I2InRb (Pnma) | r2SCAN+rVV10 | crystal density 4.33 g/cm3 | E_hull (compound itself excluded from the hull) 14 meV atom⁻¹ | E_coh per atom 2.70 eV per atom